{"formula": "Ce-substituted ZnO (P63mc, Zn-site dopant fraction 2.78%, dopant concentration 1.2×10²¹ cm⁻³)", "case": "neutral dopants in periodic images, cell of undoped host at r2SCAN, C_s, no SOC", "xc": "HSE06 on r2SCAN geometries", "remark": "not checked against measurements; another form is close in energy, and other methods may prefer it", "calculated mean energy of the majority-spin Ce f level in the gap (above the valence band edge) [eV]": 1.90, "calculated bottom of the majority-spin Ce f level in the gap (above the valence band edge) [eV]": 1.86, "calculated top of the majority-spin Ce f level in the gap (above the valence band edge) [eV]": 1.92, "filling of the majority-spin Ce f level in the gap [%]": 100, "share on Ce of the majority-spin Ce f level in the gap [%]": 91}